PBEsol on HSE06 geometries predicts that an Ir dopant on a Ti site (Ir_Ti) in rutile O2Ti (charge +2, spin 3/2, about D2h symmetry, nucleus: Ti with 6 O at 1.86 to 2.06 Å, 3.06 Å from the atom with the most spin, mean of 2 alike) (remark: not checked against measurements) has an e²qQ/h of ⁴⁷Ti of 9.07 MHz.